DFT results

Task: estimate the DFT-PBEsol result for the anatase polymorph of TiO2 with 1 Al and 1 Ta incorporated substitutionally at Ti sites for every 16 formula units (lowest-energy config. found, stress = 0, s.g. Pmm2) (remark: not checked against measurements).
Answer: ω_min of the optical phonons at Γ (48-atom cell, nonanalytic term excluded) 68 1/cm and highest Γ-point optical phonon frequency (48-atom cell, without LO-TO splitting) 860 1/cm

Q: What does DFT-PBEsol give for Si-substituted rutile TiO2 (1 Si_Ti per 8-f.u. cell) (coherent (101) epilayer on MoO2 substrate, SG P1) (remark: not checked against measurements)?
A: The ω_min of the optical phonons at Γ (24-atom cell, nonanalytic term excluded) is 59 1/cm and the highest Γ-point optical phonon frequency (24-atom cell, without LO-TO splitting) is 811 1/cm.

Q: What does DFT-PBEsol give for the anatase polymorph of TiO2 with 1 Sc and 1 P incorporated substitutionally at Ti sites for every 8 formula units (lowest-energy arrangement identified, zero stress, space group Cm (No. 8)) (remark: not checked against measurements)?
A: The ω_min of the optical phonons at Γ (24-atom cell, nonanalytic term excluded) is 50 1/cm and the highest Γ-point optical phonon frequency (24-atom cell, without LO-TO splitting) is 887 1/cm.

Task: estimate the DFT-PBEsol result for a (110)-stacked superlattice of perovskite-structured SrTiO3 and BaTiO3 (1/3 cation-layer stacking, stress-free, Pm symmetry) (remark: not checked against measurements).
Answer: ω_min of the optical phonons at Γ (40-atom cell, nonanalytic term excluded) 82 1/cm and highest Γ-point optical phonon frequency (40-atom cell, without LO-TO splitting) 786 1/cm

Q: What does DFT-PBEsol give for Hf-substituted perovskite SrTiO3 (1 Hf on Ti sites per 4 formula units) (P4 phase, (001) film, biaxial strain of -2%) (remark: not checked against measurements; for one orientation of the dopants)?
A: The ω_min of the optical phonons at Γ (20-atom cell, nonanalytic term excluded) is 67 1/cm and the highest Γ-point optical phonon frequency (20-atom cell, without LO-TO splitting) is 841 1/cm.

Task: estimate the DFT-PBEsol result for the perovskite compound SrTiO3 (P1 phase, (111) film, biaxial strain of -1%) (remark: not checked against measurements; its symmetry isn't settled).
Answer: ω_min of the optical phonons at Γ (20-atom cell, nonanalytic term excluded) 26 1/cm and highest Γ-point optical phonon frequency (20-atom cell, without LO-TO splitting) 832 1/cm

Task: estimate the DFT-PBEsol result for TiO2:In,P (rutile, 1 In_Ti + 1 P_Ti in 8 f.u.) (lowest-energy arrangement identified, zero stress, space group Cm (No. 8)) (remark: not checked against measurements).
Answer: ω_min of the optical phonons at Γ (24-atom cell, nonanalytic term excluded) 42 1/cm and highest Γ-point optical phonon frequency (24-atom cell, without LO-TO splitting) 900 1/cm

Q: What does DFT-PBEsol give for NaCl-type MgO with 4 Be substituted for Mg per 16 formula units (fully strained (001) epitaxial film on VN, one quasi-random configuration, SG P1) (remark: not checked against measurements)?
A: The ω_min of the optical phonons at Γ (32-atom cell, nonanalytic term excluded) is 165 1/cm and the highest Γ-point optical phonon frequency (32-atom cell, without LO-TO splitting) is 971 1/cm.

Q: What does DFT-PBEsol give for perovskite CaTiO3 with 2 Y for Ca and 1 Ca vacancy in 8 formula units (lowest arrangement found, stress-free, space group Pm) (remark: not checked against measurements)?
A: The ω_min of the optical phonons at Γ (39-atom cell, nonanalytic term excluded) is 78 1/cm and the highest Γ-point optical phonon frequency (39-atom cell, without LO-TO splitting) is 806 1/cm.

Task: estimate the DFT-PBEsol result for rutile TiO2 with 1 Mg for Ti and 1 O vacancy in 16 formula units (lowest arrangement found, stress-free, space group Cm) (remark: not checked against measurements).
Answer: ω_min of the optical phonons at Γ (47-atom cell, nonanalytic term excluded) 56 1/cm and highest Γ-point optical phonon frequency (47-atom cell, without LO-TO splitting) 852 1/cm

Q: What does DFT-PBEsol give for the perovskite compound LaScO3 ((111) epilayer with -2% biaxial strain, sp. gr. P21/c) (remark: not checked against measurements)?
A: The ω_min of the optical phonons at Γ (20-atom cell, nonanalytic term excluded) is 93 1/cm and the highest Γ-point optical phonon frequency (20-atom cell, without LO-TO splitting) is 681 1/cm.

Q: What does DFT-PBEsol give for perovskite BaZrO3 with 1 Ca for Ba in 8 formula units (stress-free, space group Pm) (remark: not checked against measurements)?
A: The ω_min of the optical phonons at Γ (40-atom cell, nonanalytic term excluded) is 45 1/cm and the highest Γ-point optical phonon frequency (40-atom cell, without LO-TO splitting) is 786 1/cm.